Computed values

Q: What does r2SCAN+SOC give for the (100) face of tetragonal Hf2IrSi2 (hafnium iridium silicide) (P4/mbm, no. 127) (film thickness 9.3 Å) (remark: doubtful: it includes the strain energy of another functional's geometry)?
A: The E_surf is 2.15 J/m².

Task: estimate the DFT-r2SCAN result for the cubic Fr2NaAsBr6(110) surface (Fm-3m, no. 225) (film thickness 11.7 Å).
Answer: E_surf 0.17 J/m²

Q: What does HSE12 give for the (010) face of orthorhombic InTiF5 (indium titanium fluoride) (Imm2, no. 44) (film thickness 8.9 Å) (remark: doubtful: it includes the strain energy of another functional's geometry)?
A: The E_surf is 0.02 J/m².

Q: What does GAM give for the (100) surface of La3IrPt2 (C2/m) (20.6 Å film) (remark: doubtful: it includes the strain energy of another functional's geometry)?
A: The E_surf is 0.70 J/m².

Q: What does DFT-r2SCAN give for the orthorhombic Ru-Ni compound Ru2Ni(001) surface (Cmcm, no. 63) (film thickness 6.3 Å)?
A: The E_surf is 2.53 J/m².

Q: What does DFT-r2SCAN give for the (100) face of tetragonal FeNbGe2 (iron niobium germanide) (P4/nmm, no. 129) (film thickness 3.6 Å) (remark: doubtful)?
A: The E_surf is 1.66 J/m².

Q: What does SevenNet-l3i5 (machine-learned potential) give for the (010) face of monoclinic Zr2S3 (zirconium sulfide) (C2/m, no. 12) (film thickness 16.1 Å)?
A: The E_surf is 0.49 J/m².

Task: estimate the BEEF-vdW result for the (11-20) face of trigonal SrCaSi4 (strontium calcium silicide) (P-3m1, no. 164) (film thickness 5.9 Å) (remark: doubtful: it includes the strain energy of another functional's geometry).
Answer: E_surf 0.77 J/m²

Q: What does PET-MAD-S 1.6 (machine-learned potential) give for the (11-20) face of rhombohedral Cs3GaF6 (cesium gallium fluoride) (R-3, no. 148) (film thickness 6.7 Å)?
A: The E_surf is 0.26 J/m².

Q: What does PET-OMat-S (machine-learned potential) give for the (110) face of tetragonal BeH2 (beryllium hydride) (I-42d, no. 122) (film thickness 5.6 Å)?
A: The E_surf is 0.94 J/m².

Task: estimate the DFT (LDA) result for the (100) surface of Ni3Ge (Pmmn) (8.1 Å film) (remark: doubtful: it includes the strain energy of another functional's geometry).
Answer: E_surf 2.11 J/m²

Task: estimate the DFT-r2SCAN result for the tetragonal Zr-Mn-Au compound Zr3Mn2Au(110) surface (P4/mmm, no. 123) (film thickness 8.9 Å) (remark: doubtful).
Answer: E_surf 1.04 J/m²

Task: estimate the rMS-RPBEl result for the (11-20) face of rhombohedral PdSe (palladium selenide) (R3m, no. 160) (film thickness 5.3 Å) (remark: doubtful: it includes the strain energy of another functional's geometry).
Answer: E_surf 0.34 J/m²

Task: estimate the vdW-DF-C09 result for the (11-20) face of trigonal HfNi2As2 (hafnium nickel arsenide) (P-3m1, no. 164) (film thickness 7.9 Å) (remark: doubtful: it includes the strain energy of another functional's geometry).
Answer: E_surf 1.64 J/m²

Task: estimate the DFT-r2SCAN result for the hexagonal Sc-Al compound ScAl2(10-10) surface (P63/mmc, no. 194) (film thickness 4.6 Å).
Answer: E_surf 1.36 J/m²

Task: estimate the DFT-PBEsol result for the monoclinic Ca-Ag-Cu compound Ca2AgCu2(010) surface (C2/c, no. 15) (film thickness 5.6 Å).
Answer: E_surf 0.86 J/m²

Task: estimate the PET-OMat-S (machine-learned potential) result for the (110) surface of La2CoPtGe4 (Amm2) (6.1 Å film).
Answer: E_surf 1.02 J/m²

Q: What does r2SCAN+D3(BJ) give for the trigonal Sc-Pd-Al compound Sc2Pd3Al(10-10) surface (P-3m1, no. 164) (film thickness 3.9 Å)?
A: The E_surf is 1.85 J/m².

Task: estimate the DFT-PBEsol result for the rhombohedral Ca-Cu-Zn-Al compound CaCuZnAl(11-20) surface (R3m, no. 160) (film thickness 8.5 Å).
Answer: E_surf 1.16 J/m²

Q: What does r2SCAN+SOC give for the tetragonal La-Sc-Ag compound La2ScAg(110) surface (P4mm, no. 99) (film thickness 20.1 Å) (remark: doubtful: it includes the strain energy of another functional's geometry)?
A: The E_surf is 0.80 J/m².

Task: estimate the PBEsol+D3 result for the tetragonal Be2SeTe(110) surface (I-42d, no. 122) (film thickness 11.4 Å) (remark: doubtful: it includes the strain energy of another functional's geometry).
Answer: E_surf 0.74 J/m²

Task: estimate the DFT-PBEsol result for the monoclinic Pd-Au-Ag compound Pd2Au8Ag(100) surface (C2/m, no. 12) (film thickness 14.0 Å).
Answer: E_surf 1.56 J/m²

Task: estimate the HISS result for the rhombohedral Ti-Ni-Cu compound Ti2Ni3Cu3(10-10) surface (R32, no. 155) (film thickness 9.8 Å) (remark: doubtful: it includes the strain energy of another functional's geometry).
Answer: E_surf 2.25 J/m²

Task: estimate the DFT-PBEsol result for the tetragonal Pd-Au-In compound PdAu2In(100) surface (I-4m2, no. 119) (film thickness 8.2 Å).
Answer: E_surf 1.18 J/m²

Task: estimate the MACE-MPA-0 (machine-learned potential) result for the (100) face of orthorhombic Sr2Cu3O5 (strontium copper oxide) (Cmmm, no. 65) (film thickness 7.8 Å).
Answer: E_surf 0.75 J/m²

Task: estimate the DFT-r2SCAN result for the (010) face of monoclinic Fr2Zn2Te3 (francium zinc telluride) (C2/m, no. 12) (film thickness 6.7 Å) (remark: doubtful: the cell's symmetry or starting geometry may have kept it from a lower structure).
Answer: E_surf 0.16 J/m²

Q: What does SG4 give for the tetragonal SrRuPF(100) surface (P4/nmm, no. 129) (film thickness 14.0 Å) (remark: doubtful: it includes the strain energy of another functional's geometry)?
A: The E_surf is 1.33 J/m².

Task: estimate the DFT-HSE06 result for the (001) surface of Cs4RuO4 (I4/m) (11.8 Å film) (remark: not the ground state).
Answer: E_surf 0.16 J/m²

Q: What does DFT (LDA) give for the monoclinic Mg3S2Se(010) surface (Cc, no. 9) (film thickness 12.2 Å) (remark: doubtful: it includes the strain energy of another functional's geometry)?
A: The E_surf is 0.63 J/m².

Task: estimate the vdW-DF3-opt1 result for the (001) surface of MoNi2 (I4/mmm) (5.4 Å film).
Answer: E_surf 2.52 J/m²

Q: What does DFT-r2SCAN give for the (100) surface of Rb3AuI2 (I4/mmm) (10.2 Å film)?
A: The E_surf is 0.19 J/m².

Q: What does DFT-HSE06 give for the tetragonal Nb-Rh-Pt-Cu compound NbRhPtCu(100) surface (I-4m2, no. 119) (film thickness 3.9 Å) (remark: doubtful: it includes the strain energy of another functional's geometry)?
A: The E_surf is 2.40 J/m².